## amorphous InGaZnO4 (cooled at 270 K/ps), Zn atom (bonded to 4 O; 3.41 Å from the defect) at an O vacancy holding one H (charge +1; as H on metal; the missing O was bonded to 1 In and 2 Zn; nearest metals Zn at 1.8 Å, In at 2.2 Å, Zn at 2.3 Å, In at 2.8 Å and Ga at 3.1 Å)
r2SCAN meta-GGA results
remark: such values missed their lab check; a learned potential made the glass; includes a lasting rearrangement of the glass
nuclear quadrupole coupling constant C_Q of ⁶⁷Zn: -23.5 MHz
quadrupolar asymmetry: 0.26